First-principles data

Formula  System  Functional  Shortest bond of Nb (at its best place at the wall) [Å]  Bader charge of Nb (at its best place at the wall) [e]  Shortest bond of Nb (in its preferred domain) [Å]  Bader charge of Nb (in its preferred domain) [e]
Nb dopant on the Hf site at the 180° (010) domain wall in orthorhombic Pca2_1 HfO₂  locally Pbca wall with tetragonal-mode reversal but no polar-layer shift, one q = +1 defect per 53 Å² of wall, located at (0, 0, 0) in the non-polar parent cell  r2SCAN+rVV10  1.90  2.89  1.90  2.89